Calculated properties

H(i) in ordered CuBSe0.5S1.5 (C2, monoclinic) was studied in r2SCAN with HSE06 band edges, where its (-/+) defect level above the top of the valence band equals 0.91 eV and its (-/+) defect level below the bottom of the conduction band equals 1.66 eV. Interstitial Dy in DyNbO4 (I41/a) was studied in r2SCAN with HSE06 band edges, where its non-4f unpaired-electron count for net charge +3 equals 0.00, its non-4f unpaired-electron count for net charge +2 equals 1, its non-4f unpaired-electron count for net charge +1 equals 2, its non-4f unpaired-electron count for net charge 0 equals 1 and its non-4f unpaired-electron count for net charge -1 equals 0.00. S on Sn's site in HfSnS3 (Pnma) was studied in r2SCAN+rVV10 with HSE06 band edges (remark: further charges may be stable), where its zero-phonon transition energy for electron capture by the q = +2 defect equals 1.44 eV, its Franck–Condon relaxation energy on electron trapping by the +2 charge state equals 0.83 eV, its mean phonon energy ħω for electron capture at q = +2 equals 21 meV, its classical barrier height Eb for radiationless electron capture at defect charge +2 equals 0.12 eV, its vertical emission energy for radiative electron capture by the +2 state equals 0.62 eV and its emission linewidth at 300 K for electron capture by the +2 charge state equals 0.50 eV. Y3Mg3AgAu2(0001) (P-62m, hexagonal) (Mg3Au2 termination above Y3Ag) was studied in DFT-r2SCAN, where its work function Φ equals 3.5 eV. The (100) surface of ScPtSi (Pnma) (ending in PtSi over PtSi) was studied in DFT-r2SCAN, where its work function Φ equals 5.0 eV. Within r2SCAN with HSE06 band edges, Si vacancy in high-temperature clinoenstatite (MgSiO3) (C2/c) (in the growth that favours it most) (remark: further charges may be stable) is found to have a defect formation enthalpy with the Fermi energy at midgap of 4.11 eV. orthorhombic Ta2NiSe5(0 2 1) (Se termination above Se, Ta, Ni and Se) was studied in r2SCAN+rVV10, where its surface energy equals 0.4 J m⁻². Ca2RhCuGa(1 1 0) (Imm2, orthorhombic) (half a layer of Ga termination above Ca) was studied in DFT-r2SCAN, where its average surface stress (fxx + fyy)/2 (positive in tension) equals 1.4 N/m. Within r2SCAN+rVV10, a self-localized electron in Sr3Si2As4 (C2/c, monoclinic) (remark: no self-trapped carrier was found) is found to have an energy gain of the trapped state over the delocalized state of 0.00 eV. Within DFT-HSE06, a randomly mixed alloy of Zr0.25Hf0.75O2 (P2_1/c, monoclinic) is found to have an Ec(k ≈ (0.45, 0, 0.14)) − E_VBM of 5.51 eV. The (110) surface of chalcopyrite InAlAs2 (I-42d) (ending in As over InAl) was studied in r2SCAN+rVV10, where its average surface stress (fxx + fyy)/2 (positive in tension) equals 0.6 N/m. Within DFT-HSE06, the (100) surface of Y3Cu3Sb4 (I-43d) (ending in half a plane of Y2Cu2 over 2 Sb, from the bulk band edges) is found to have an ionization potential (IP) of 4.1 eV. Va(Si) in Cd2SiAs4 (Pnma, orthorhombic) was studied in r2SCAN with HSE06 band edges (remark: further charges may be stable), where its number of unpaired electrons in the +1 charge state equals 1, its number of unpaired electrons in the 0 charge state equals 0.00 and its number of unpaired electrons in the -2 charge state equals 0.00. Within DFT-HSE06, Va(Sr) in Sr3Al3Ge2SbO14 (P321, trigonal) (remark: further charges may be stable) is found to have a (2-/0) defect level above the top of the valence band of 1.44 eV and a (2-/0) defect level below the bottom of the conduction band of 4.03 eV. BaIr2In9(11-20) (P6/mmm, hexagonal) (2 In termination above BaIr2In3) was studied in DFT-r2SCAN, where its work function Φ equals 3.8 eV. Within DFT-HSE06, Ba vacancy in BaMgTe2 (Pnma) (remark: further charges may be stable) is found to have a (0/2+) defect level above the top of the valence band of 0.36 eV, a (0/2+) defect level below the bottom of the conduction band of 1.59 eV, a (2-/0) defect level above the top of the valence band of 0.67 eV and a (2-/0) defect level below the bottom of the conduction band of 1.28 eV.